rev-vdW-DF2//r2SCAN+rVV10 run on Cu(111) (clean surface), reaction C4H9S* → C4H9* + S* at a full inhibitor layer of butanethiol (bound by BuSH → C4H9S* + ½ H2; 6.1 per nm²), simulation cell cross-section 1.48 nm² (remark: r2SCAN+rVV10 missed its lab check on layers' densities and losses; the products may lie far above their lowest places) finished: ΔE_r (products adsorbed on the surface) = 1.29 eV